Formula; Space group; System; Method; ⟨dNN⟩ [Å]; Geometric slab thickness excluding atomic radii [Å]; Shortest nearest-neighbor distance [Å]
Pd4AuSn; C2/m; (110) surface, 10.7 Å film; r2SCAN; 2.725; 9.280; 2.651